Computed values

Formula & Symmetry & Functional & Shear modulus of elasticity [GPa] & Modulus of elasticity in tension [GPa] & Negative ratio of transverse to axial strain & Calculated density [g/cm3] & K [GPa] & Universal elastic anisotropy index \\
\hline
La2NiRh4As3 & P-4m2 & r2SCAN meta-GGA & 50.9 & 137 & 0.34 & 8.93 & 145 & 0.31 \\
YCa₆S₈ & Fm-3m, cubic & r2SCAN meta-GGA & 27.9 & 71.1 & 0.27 & 2.65 & 52.4 & 0.66 \\
PtLa₄PTe₂ & P2/m, monoclinic & r²SCAN+rVV10 & 27.3 & 71.6 & 0.31 & 7.00 & 63.2 & 0.53 \\
Al₃NiNb₃Ge₂ & P-62m, hexagonal & r2SCAN meta-GGA & 76.1 & 198 & 0.30 & 6.86 & 169 & 0.35 \\
V₂BaSbO₈ & P-3, trigonal & r²SCAN+U & 24.2 & 57.2 & 0.18 & 4.39 & 27.6 & 0.58 \\
GaMnCo₂ & P4/mmm, tetragonal & r2SCAN meta-GGA & 94.3 & 242 & 0.28 & 8.75 & 185 & 1.3 \\
Cs3KTe2O8 & P-3m1 & r2SCAN meta-GGA & 12.3 & 31.3 & 0.27 & 4.35 & 22.7 & 0.54 \\
CdHg₂ & I4/mmm, tetragonal & r2SCAN meta-GGA & 9.3 & 25.8 & 0.39 & 11.9 & 35.3 & 3.9 \\
La2CoCuAg & P21/m & r2SCAN meta-GGA & 19.1 & 51.2 & 0.34 & 7.13 & 51.7 & 0.39 \\
RuCoVMg & F-43m, cubic & r2SCAN meta-GGA & 95.2 & 239 & 0.26 & 7.53 & 165 & 0.01 \\
Ag₅Mg & P-62m, hexagonal & r2SCAN meta-GGA & 29.0 & 78.7 & 0.36 & 8.96 & 92.8 & 0.42 \\
MnRu3Al4 & I4/mmm & r2SCAN meta-GGA & 120 & 296 & 0.23 & 7.19 & 185 & 0.19 \\
IrCa₂Sr₂O₆ & C2, monoclinic & r2SCAN meta-GGA & 47.9 & 126 & 0.32 & 5.95 & 112 & 1.1 \\
Co4Ni4Pt & I4/mmm & r2SCAN meta-GGA & 102 & 265 & 0.30 & 11 & 226 & 1.1 \\
BaMg5Si3 & Cmcm & r2SCAN meta-GGA & 34.8 & 84.8 & 0.22 & 2.73 & 50.0 & 0.83 \\
Ba2Sr4Bi3O2 & I4/mmm & r²SCAN+rVV10 & 17.6 & 45.7 & 0.30 & 5.99 & 38.3 & 1.3 \\